Calculated properties

| Crystal | System | Theory | Remark | Result |
|---|---|---|---|---|
| free film of layered hexagonal (P63/mmc) ZnO | bare, from bulk and surface energies alone | r²SCAN on r²SCAN+rVV10 geometries | the same calculation in r2SCAN+rVV10 missed its lab check; rough under about 2 nm | thickness below which it is more stable than the wurtzite (P63mc) phase (at that phase's density) 1.4 nm |
| Si2N2O in non-crystalline form | reaction Si-N + H2S → Si-SH + H-N of one molecule with one Si-N bond, one representative 1.75 Å bond, attacked Si coordinated by 1 O and 3 N, leaving N by 3 Si at 87° and 134° to that bond | r²SCAN+rVV10 | this method missed its lab check on reaction energies; a learned potential made the glass; the attacked bond doesn't fully break | ΔG_rxn (25 °C, each gas at 1 bar) 3.35 eV; ΔG_rxn (400 °C, each gas at 1 bar) 4.01 eV; ΔG_rxn (900 °C, each gas at 1 bar) 4.86 eV |
| amorphous Ga-Zn oxide (Ga:Zn = 2:1) | O atom (bonded to 2 Ga and 1 Zn; 3.58 Å from the defect) at an O vacancy (charge 0; the missing O was bonded to 2 Ga and 1 Zn; nearest metals Ga at 1.5 Å, Ga at 1.6 Å, Zn at 3.3 Å, Ga at 3.3 Å and Ga at 3.5 Å) | r²SCAN | such values missed their lab check; a learned potential made the glass | ¹⁷O quadrupolar coupling constant C_Q 5.63 MHz; EFG asymmetry parameter η 0.79 |
| free-standing (111) slab of polar orthorhombic (Pca21) ZrO2 with 6 cation layers | P_s ∥ c, OH⁻-covered positive face and H⁺-covered negative face (1 each), 2 Al on Zr and 1 V_O per 46 Å² cell, dopants in the middle layers | r²SCAN+rVV10 | not checked against measurements | ⟨ECoN⟩ of Al 4.2; mean Al–ligand bond length 1.838 angstrom; average q_Bader(Al) 2.50 e; distance between the two closest Al atoms 5.06 angstrom; closest Al-to-O-vacancy distance 2.20 angstrom; average change in the vectors between bonded atoms far from any dopant 0.12 angstrom |